We ran CCSD(T)//ωB97X-D3(BJ) on the gas-phase dissociative ionization e⁻ + RhCp(N2) → RhCp⁺ + N2 + 2 e⁻ (remark: not checked against measurements; some of this molecule's thresholds have a large triples correction; a ground state's spin is unsure) and found that its 0 K thermochemical limit for the reaction is 7.31 eV.

When N_P-Be_In in zinc blende InP (F4̄3m, #216) (most stable configuration of each charge state) is calculated with HSE06, the charge-state +2 relaxation volume, Fermi level pinned to the valence band edge is 16.4 Å3, the Ω_rel for q = +2 with E_F at the conduction-band minimum is 44.8 Å3, the (dE_f/dε_∥)_min over orientations, (001) biaxial strain, tension positive, q = +2, E_F = E_VBM is -97 meV/%, the maximum dE_f/dε over defect orientations for biaxial tensile strain in the (001) plane, q = +2, E_F at the VBM is -4 meV/%, the strain derivative of the defect formation energy for uniaxial stress along [110] (tensile strain positive), charge state +2, E_F at the VBM, minimum over defect orientations is -62 meV/% and the strain coefficient of the formation energy (tension positive) for uniaxial loading along [110] with free lateral relaxation, most positive over orientations, charge +2, Fermi level at E_V is 21 meV/%.

When an O atom (bonded to 4 In; 3.47 Å from the defect) at an O vacancy holding one H (charge +1; as H on metal; the missing O was bonded to 2 In and 1 Zn; nearest metals Zn at 1.9 Å, In at 2.2 Å, In at 2.5 Å, Zn at 3.2 Å and In at 3.2 Å) in a-In-Zn-O (cation ratio In:Zn = 5:1) is calculated with LAK on r2SCAN geometries (remark: such values missed their lab check; a learned potential made the glass), the electric quadrupole coupling constant C_Q of the O-17 nucleus is 3.33 MHz.

We ran HSE06 on r2SCAN geometries on a Ga atom (with a share of the trapped electrons; neighbours O at 1.87, 1.89 and 2.09 Å; nearest metal Zn at 2.47 Å; 1.49 Å from the defect) at an O vacancy (charge 0; the missing O was bonded to 1 In, 2 Ga and 1 Zn; nearest metals Ga at 1.5 Å, Zn at 1.7 Å, Ga at 2.3 Å, In at 2.3 Å and Ga at 3.5 Å) in amorphous In-Ga-Zn oxide (In:Ga:Zn = 1:4:1) (remark: such values missed their lab check; a learned potential made the glass; the sign means little, as η is near 1) and found that its ⁷¹Ga NMR quadrupolar coupling parameter C_Q is 27.6 MHz and its η (EFG) is 0.98.

We ran rev-vdW-DF2 on the reaction Ir(MeCp)(chd)* + O* → Ir(cyclo[CH2CHCHCHCHCH])(MeCp)* + OH* on Ir(211) precovered with 7.7 O per nm² (1.82 nm² cell, chd: 1,3-cyclohexadiene) (remark: this method missed its lab check on clean surfaces' barriers; an adsorbate's ring lies on the surface, and has nearly left its metal; an adsorbed state may be short-lived; the barrier may be far too high, as the path may not begin at the reactant's lowest pose) and found that its activation barrier from reactants adsorbed at infinite separation is 1.40 eV.

When gaseous GaMe(CF3) (name: methyl(trifluoromethyl)gallium) is calculated with binary-encounter-Bethe (BEB) theory on Hartree-Fock orbitals with an ωB97M-V threshold (remark: this method missed its lab check), the maximum total electron ionization cross section σ_max is 9.89 Å².

When the fragmentation SiH₃SiH₂(a) → SiH₃(a) + SiH₂(a) on (210)-oriented HfSi with silicon termination (axis convention b < c < a) is calculated with harmonic transition-state theory on optB88-vdW//rev-vdW-DF2 (remark: the same calculation in rev-vdW-DF2 missed its lab check on barriers; an adsorbate has partly split), the log10 k_fwd (s⁻¹) at 200 °C is 5.2, the log10 k_fwd (s⁻¹) at 300 °C is 6.6 and the log10 k_fwd (s⁻¹) at 400 °C is 7.5.

We ran r2SCAN on W on Hf's site next to Y on Zr's site in HfZrO4 (Pc) (polar orthorhombic phase, Hf and Zr in alternate (001) planes, charge +1) (remark: such values missed their lab check) and found that its initial-state ΔBE(O 1s) vs. defect-free crystal (single atom at r = 0.9 Å from defect center) is 0.78 eV, its initial-state O 1s core-level binding-energy shift relative to the perfect crystal (single atom 2.1 Å from the defect center, lower value of the 2 inequivalent sites at that distance) is -0.09 eV, its O 1s BE(defective) − BE(pristine), initial state only, single atom, higher-valued of 2 kinds of site at 2.1 Å from the defect centre is 1.53 eV, its initial-state ΔBE(O 1s) vs. defect-free crystal (single atom at r = 2.6 Å from defect center) is 0.77 eV, its initial-state ΔBE(O 1s) vs. defect-free crystal (single atom at r = 2.7 Å from defect center) is 0.73 eV and its initial-state ΔBE(O 1s) vs. defect-free crystal (single atom at r = 2.8 Å from defect center) is -0.03 eV.

When a single Pt adatom on W(110) under 1.5% of biaxial tension is calculated with transition-state theory on r2SCAN+rVV10 (remark: not checked against measurements), the hop frequency per pathway in the easiest direction at 25 °C is 17 s⁻¹, the hop frequency per pathway in the easiest direction at 100 °C is 2200 s⁻¹, the hop frequency per pathway in the easiest direction at 250 °C is 540000 s⁻¹ and the hop frequency per pathway in the easiest direction at 400 °C is 1.1e+07 s⁻¹.

When bulk GaSb (F-43m) in which 3.12% of the antimony sites are occupied by silicon (impurity density 5.5×10²⁰ cm⁻³) (neutral dopants in a periodic supercell, lattice constants fixed at the undoped r2SCAN+rVV10 values, without SOC) is calculated with LAK on r2SCAN geometries (remark: the same calculation in HSE06 missed its lab check), the BM shift (undoped host, RBA, same hole density p) is 0.471 eV, the optical m* (undoped host, RBA, same hole density p) is 0.325 m_0 and the unscreened plasma energy of the undoped host in the rigid-band approximation at the same hole concentration is 1.53 eV.

When Nᵢ-Ge_Si in Si-I (net magnetization 1 μB (q = 0), 0 μB (q = -1), metastable geometry for q = 0) is calculated with DD-r2SCAN (remark: such values missed their lab check), the spectral width of the emission at T = 0 K (e⁻ capture, initial q = 0) is 0.10 eV and the emission bandwidth at 0 K for hole capture by a center of charge -1 is 0.07 eV.

When the reaction RhCp(CO)2* + O* → RhCp(CO)* + CO2* on Rh(100) is calculated with harmonic transition-state theory on r2SCAN+rVV10//rev-vdW-DF2 (remark: the same calculation in rev-vdW-DF2 missed its lab check on barriers; an adsorbate's ring lies on the surface, and has nearly left its metal; only an estimate, as no saddle converged), the log10 of the forward rate coefficient in s⁻¹ per surface site at 200 °C, for unit coverages of the reactants is -1.5, the log10 of the forward rate coefficient in s⁻¹ per surface site at 300 °C, for unit coverages of the reactants is 0.9 and the log10 of the forward rate coefficient in s⁻¹ per surface site at 400 °C, for unit coverages of the reactants is 2.6.